Simulation summary

Q: What does DD-RSH-CAM give for a Rh substitutional on Pb in galena (PbS) (remark: this method missed its lab check on levels)?
A: The zero-phonon line (ZPL) for electron capture at q = +1 is 0.37 eV.

Q: What does r2SCAN with HSE06 band edges give for Re on Hf's site in HfZrO4 in Cmmm?
A: The zero-phonon line (ZPL) for electron capture at q = +1 is 2.83 eV, the relaxation energy E_rel (electron capture, initial charge +1) is 0.90 eV, the mean phonon energy Eph for capture of an electron by the +1 charge state is 84 meV, the lower limit of the Huang-Rhys parameter for electron capture at q = +1 is 10.7, the classical barrier height Eb for radiationless electron capture at defect charge +1 is 1.04 eV and the emission linewidth at room temperature for electron capture by the +1 charge state is 0.67 eV.

Q: What does DD-RSH-CAM give for an Au substitutional on Al in luzonite Ga3AlAs4 in P-43m, #215 (an ordered alloy)?
A: The zero-phonon line (ZPL) for electron capture at q = -1 is 1.04 eV, the relaxation energy E_rel (electron capture, initial charge -1) is 0.17 eV, the mean phonon energy Eph for capture of an electron by the -1 charge state is 20 meV, the lower limit of the Huang-Rhys parameter for electron capture at q = -1 is 8.2, the classical barrier height Eb for radiationless electron capture at defect charge -1 is 1.12 eV and the vertical emission energy for radiative electron capture by the -1 state is 0.87 eV.

Task: estimate the r2SCAN with HSE06 band edges result for Bi on P's site in InAl3P4 in P-43m (an ordered alloy).
Answer: zero-phonon line (ZPL) for electron capture at q = +1 2.04 eV, relaxation energy E_rel (electron capture, initial charge +1) 0.29 eV, mean phonon energy Eph for capture of an electron by the +1 charge state 29 meV, lower limit of the Huang-Rhys parameter for electron capture at q = +1 10.0, classical barrier height Eb for radiationless electron capture at defect charge +1 2.67 eV and emission linewidth at room temperature for electron capture by the +1 charge state 0.30 eV

Task: estimate the DD-RSH-CAM result for Zr on Al's site in Al8SbAs7 in F-43m (an ordered alloy, on the 16e site with 4 As neighbours at a mean 2.48 Å) (remark: this method missed its lab check on levels).
Answer: 0–0 transition energy for hole capture starting from charge state 0 1.16 eV, lattice reorganization energy λ (h⁺ capture, initial q = 0) 0.12 eV, mean phonon energy Eph for capture of a hole by the 0 charge state 38 meV, Huang–Rhys factor (lower bound) for hole capture in the 0 charge state 3.1, classical hole capture barrier (q = 0) 2.32 eV and luminescence peak if a centre of charge 0 captures a hole radiatively 1.05 eV

Q: What does r2SCAN with HSE06 band edges give for a Re substitutional on Al in Al7BN8 in Cm, #8 (an ordered alloy, on the 4b site with 4 N neighbours at a mean 1.90 Å)?
A: The zero-phonon line (ZPL) for electron capture at q = +2 is 2.58 eV, the relaxation energy E_rel (electron capture, initial charge +2) is 0.66 eV, the mean phonon energy Eph for capture of an electron by the +2 charge state is 85 meV, the lower limit of the Huang-Rhys parameter for electron capture at q = +2 is 7.7, the classical barrier height Eb for radiationless electron capture at defect charge +2 is 1.40 eV and the emission linewidth at room temperature for electron capture by the +2 charge state is 0.58 eV.

Task: estimate the DD-RSH-CAM result for a Cd substitutional on C in Si2CN4 in Aea2, #41.
Answer: zero-phonon line (ZPL) for electron capture at q = +1 4.70 eV, relaxation energy E_rel (electron capture, initial charge +1) 2.11 eV, vertical emission energy for radiative electron capture by the +1 state 2.59 eV and emission linewidth at room temperature for electron capture by the +1 charge state 0.88 eV

Q: What does r2SCAN with HSE06 band edges give for interstitial Fe in Ga7AlAs8 in F-43m (an ordered alloy) (remark: a lower state may be missing)?
A: The 0–0 transition energy for hole capture starting from charge state 0 is 1.04 eV, the lattice reorganization energy λ (h⁺ capture, initial q = 0) is 0.16 eV, the mean phonon energy Eph for capture of a hole by the 0 charge state is 24 meV, the Huang–Rhys factor (lower bound) for hole capture in the 0 charge state is 6.6, the classical hole capture barrier (q = 0) is 1.24 eV and the emission linewidth at room temperature for hole capture by the 0 charge state is 0.22 eV.

Task: estimate the HSE06 result for a Ti substitutional on Ge in Ge4Se3S in P-1, #2 (an ordered alloy, on the 2i site with 1 S + 2 Se neighbours at a mean 2.53 Å) (remark: this method missed its lab check on levels).
Answer: zero-phonon line (ZPL) for electron capture at q = +1 0.85 eV

Task: estimate the DD-RSH-CAM result for Pd at an interstitial site in wurtzite CdSe (remark: a lower state may be missing; this method missed its lab check on levels).
Answer: zero-phonon line (ZPL) for electron capture at q = +1 1.20 eV, relaxation energy E_rel (electron capture, initial charge +1) 0.35 eV, mean phonon energy Eph for capture of an electron by the +1 charge state 18 meV, lower limit of the Huang-Rhys parameter for electron capture at q = +1 19.4, classical barrier height Eb for radiationless electron capture at defect charge +1 0.51 eV and vertical emission energy for radiative electron capture by the +1 state 0.85 eV

Task: estimate the HSE06 result for a Pt substitutional on In in InAl3As4 in P-43m, #215 (an ordered alloy).
Answer: 0–0 transition energy for hole capture starting from charge state -1 1.10 eV, lattice reorganization energy λ (h⁺ capture, initial q = -1) 0.26 eV, mean phonon energy Eph for capture of a hole by the -1 charge state 25 meV, Huang–Rhys factor (lower bound) for hole capture in the -1 charge state 10.1, classical hole capture barrier (q = -1) 0.69 eV and luminescence peak if a centre of charge -1 captures a hole radiatively 0.84 eV

Q: What does DD-RSH-CAM give for Pd at an interstitial site in Ge4SeS3 in P-1, #2 (an ordered alloy) (remark: a lower state may be missing; a charge may not be stable; this method missed its lab check on levels)?
A: The zero-phonon line (ZPL) for electron capture at q = +1 is 1.18 eV, the relaxation energy E_rel (electron capture, initial charge +1) is 0.34 eV, the vertical emission energy for radiative electron capture by the +1 state is 0.84 eV and the emission linewidth at room temperature for electron capture by the +1 charge state is 0.32 eV.